Calculated properties

[optB88-vdW on rev-vdW-DF2 geometries] hydroxylated (0001) surface of α-Al₂O₃ with a bridging OH coverage of 15.3 per nm², ordered monolayer of the silanetriol C10H7F17O3Si (O-H* + R-Si(OH)3 → O-Si(OH)2R* + H2O, R = 1H,1H,2H,2H-perfluorodecyl), 2.56 × 10¹⁴ molecules/cm², 1 per cell (remark: this kind of calculation missed its lab check; such changes were mostly too negative; the silanes aren't cross-linked): change in work function after coating, taken as the vacuum-level step with band bending neglected = 0.49 eV
[r2SCAN+rVV10 on rev-vdW-DF2 geometries] bare monoclinic HfO2(-111), ordered monolayer of the phosphonic acid C11H25O4P (R-PO(OH)2 → RPO3H* + H*, R = 11-hydroxyundecyl, H* on a surface anion), 4.58 molecules per nm², 2 per cell (remark: this kind of calculation missed its lab check; such changes were mostly too negative; a proton has passed between the heads, so the equation gives their average form): change in work function after coating, taken as the vacuum-level step with band bending neglected = -0.96 eV
[optB88-vdW on rev-vdW-DF2 geometries] uncoated Cu₂O(111) substrate, ordered monolayer of the amine C10H6F17N (R-NH2 → RNH2*, R = 1H,1H,2H,2H-perfluorodecyl), 1.61 × 10¹⁴ molecules/cm², 1 per cell (remark: this kind of calculation missed its lab check; such changes were mostly too negative; a non-stoichiometric surface may be more stable; includes a rearrangement of the surface; the reference surface relaxed to a lower form): change in work function after coating, taken as the vacuum-level step with band bending neglected = -0.97 eV
[BEEF-vdW on rev-vdW-DF2 geometries] bare Cu(100), ordered monolayer of the thiol C12H26S (R-SH → RS* + ½ H2, R = dodecyl), 5.26 molecules per nm², 2 per cell (remark: this kind of calculation missed its lab check; without the metal adatoms that real thiolates bind; such changes were mostly too negative): WF shift vs. uncoated substrate = -1.66 eV
[optB88-vdW on rev-vdW-DF2 geometries] bare Mo(110) surface, ordered monolayer of the phosphonic acid C6H7O3P (R-PO(OH)2 → RPO3* + H2, R = phenyl), 4.77 × 10¹⁴ molecules/cm², 2 per cell (remark: this kind of calculation missed its lab check; such changes were mostly too negative; noisy by about 0.05 eV): WF shift vs. uncoated substrate = -2.09 eV
[rev-vdW-DF2] bare W(110) surface, ordered monolayer of the amine C12H27N (R-NH2 → RNH2*, R = dodecyl), 3.54 × 10¹⁴ molecules/cm², 1 per cell (remark: this kind of calculation missed its lab check; such changes were mostly too negative): WF shift vs. uncoated substrate = -2.61 eV
[r2SCAN+rVV10 on rev-vdW-DF2 geometries] bare Co(0001) surface, ordered monolayer of the phosphonic acid C2H7O3P (R-PO(OH)2 → RPO3H* + ½ H2, R = ethyl), 4.76 × 10¹⁴ molecules/cm², 1 per cell (remark: this kind of calculation missed its lab check; such changes were mostly too negative): WF shift vs. uncoated substrate = -1.72 eV
[rev-vdW-DF2] uncoated TiN(100) substrate, ordered monolayer of the phosphonic acid C8H19O3P (R-PO(OH)2 → RPO3* + H2, R = octyl), 3.74 × 10¹⁴ molecules/cm², 1 per cell (remark: this kind of calculation missed its lab check; such changes were mostly too negative): WF shift vs. uncoated substrate = 0.66 eV
[optB88-vdW on rev-vdW-DF2 geometries] bare rutile TiO2(110), ordered monolayer of the thiol C18H38S (R-SH → RS* + H*, R = octadecyl, H* on a surface anion), 5.23 × 10¹⁴ molecules/cm², 2 per cell (remark: this kind of calculation missed its lab check; sensitive to the slab's thickness; such changes were mostly too negative; not every molecule is bonded to the surface; protons moved, so the layer isn't quite the equation's product): change in work function after coating, taken as the vacuum-level step with band bending neglected = -0.92 eV
[optB88-vdW on rev-vdW-DF2 geometries] bare Au(111), ordered monolayer of the phosphonic acid C6H7O3P (R-PO(OH)2 → RPO3H* + ½ H2, R = phenyl), 3.43 molecules per nm², 1 per cell (remark: this kind of calculation missed its lab check; such changes were mostly too negative; noisy by about 0.05 eV; without the herringbone reconstruction): WF shift vs. uncoated substrate = -0.82 eV
[rev-vdW-DF2] bare rutile SnO2(110), ordered monolayer of the thiol C8H18S (R-SH → RS* + H*, R = octyl, H* on a surface anion), 4.66 molecules per nm², 2 per cell (remark: this kind of calculation missed its lab check; sensitive to the slab's thickness; such changes were mostly too negative; the slab's gap closes, so charge may pass between its sides): change in work function after coating, taken as the vacuum-level step with band bending neglected = -2.65 eV
[BEEF-vdW on rev-vdW-DF2 geometries] α-cristobalite SiO₂(101) surface with 4.9 single silanol groups per nm², ordered monolayer of the silanetriol C12H12O3Si (O-H* + R-Si(OH)3 → O-Si(OH)2R* + H2O, R = biphenyl-4-yl), 2.45 × 10¹⁴ molecules/cm², 1 per cell (remark: this kind of calculation missed its lab check; such changes were mostly too negative; the silanes aren't cross-linked): change in work function after coating, taken as the vacuum-level step with band bending neglected = -1.81 eV
[r2SCAN+rVV10 on rev-vdW-DF2 geometries] Si(111) surface whose outermost atoms are each bonded to one terminal H, ordered monolayer of the alkene C14H12 (Si-H* + R-CH=CH2 → Si-CH2CH2R*, R = biphenyl-4-yl), 3.91 × 10¹⁴ molecules/cm², 2 per cell (remark: this kind of calculation missed its lab check; such changes were mostly too negative): change in work function after coating, taken as the vacuum-level step with band bending neglected = -0.45 eV
[optB88-vdW on rev-vdW-DF2 geometries] bare Ru(0001) surface, ordered monolayer of the alkyne C8H6 (R-C≡CH → RCC* + ½ H2, R = phenyl), 3.97 × 10¹⁴ molecules/cm², 2 per cell (remark: this kind of calculation missed its lab check; such changes were mostly too negative; noisy by about 0.05 eV): WF shift vs. uncoated substrate = -1.19 eV